rev-vdW-DF2 gives Hf(NH3)Cp adsorbed on Hf/N-terminated HfN(100) (remark: some starts fell apart, so it may be short-lived) a shortest adsorbate-to-substrate Hf–N bond distance of 2.16 Å, a shortest Hf-Hf bond length at the adsorbate/surface interface of 3.16 Å, a shortest adsorbate-to-substrate C–Hf bond distance of 2.67 Å, a shortest adsorbate-to-substrate H–Hf bond distance of 2.32 Å, a longest intra-adsorbate Hf-C bond length of 2.54 Å and a maximum C–C bond distance in the adsorbate of 1.44 Å.